Simulation summary

Ge_Si-O_i in α-quartz silicon(IV) oxide (charge +1, spin 1/2, about C1 symmetry, nucleus: O with 2 Si at 1.59 to 1.63 Å, 3.17 Å from the atom with the most spin) was studied in HSE06 hybrid DFT, where its isotropic ¹⁷O hyperfine coupling a equals -6.83 MHz, its axial ¹⁷O hyperfine coupling b (A∥ = a + 2b) equals -4.18 MHz, its quadrupole coupling eQVzz/h of ¹⁷O equals -4.94 MHz, its field-gradient asymmetry η equals 0.25, its net spin on the atom (in its Voronoi cell) equals 0.021 electrons and its net s spin on the atom (in its PAW sphere) equals 0.001 electrons. Within r²SCAN on HSE06 geometries, C_O-H_i in monoclinic hafnium(IV) oxide [No. 14] (charge 0, spin 1/2, on the O site with 3 Hf at a mean 2.08 Å, about C1 symmetry, nucleus: O with 4 Hf at 2.16 to 2.28 Å, 2.88 Å from the atom with the most spin) (remark: this charge is never the stable one; in a test radical the isotropic part was over 25% off the all-electron value) is found to have an isotropic ¹⁷O hyperfine coupling a of -12.0 MHz and an axial ¹⁷O hyperfine coupling b (A∥ = a + 2b) of -3.71 MHz.